Task: estimate the r2SCAN+rVV10 result for Cd₂SbAt (space group I4̄2d).
Answer: CBM effective mass 0.07 mₑ

Task: estimate the DFT-r2SCAN result for PmCu₃S₃ (space group R3̄).
Answer: CBM effective mass 0.72 mₑ